Q: What does r²SCAN+rVV10 give for MgGa2SnN4 (space group Pc)?
A: The bulk modulus is 166 GPa.

Task: estimate the HSE06 result for PdGa8Ge3Br32 (space group C2/m).
Answer: calculated band gap 2.00 eV

Task: estimate the r²SCAN, of the electrons alone, at long wavelengths result for triclinic zinc molybdate.
Answer: refractive index 1.883 and birefringence 0.063

Task: estimate the G0W0 from r²SCAN result for bismuth vanadate (space group Pbcn, No. 60).
Answer: calculated band gap by G0W0 3.94 eV

Task: estimate the r2SCAN result for ordered Hf1.5Ti0.5N (space group Pm, No. 6).
Answer: density 11.60 g/cm³, energy above competing phases 34 meV/atom, cohesive energy 6.91 eV/atom and states at Fermi level 0.41 per eV per atom

Task: estimate the r2SCAN result for Sc7Pt2S2 (space group Imm2, No. 44) (remark: the magnetic order is undecided).
Answer: net moment 0.05 μB/atom

Q: What does r²SCAN+rVV10 give for Mg23Zn8ReTe32 (space group P-42m, No. 111)?
A: The net moment is 0.00 μB/atom.

Task: estimate the the study of adsorption in HSE06 (starting from r²SCAN's structures) result for a (001) slab of Ti3TcZn2 (space group P4/mmm, No. 123).
Answer: adsorption energy of OH by HSE06 -1.64 eV, adsorption energy of Cl by HSE06 -2.18 eV and adsorption energy of Cl less that of OH by HSE06 -0.539 eV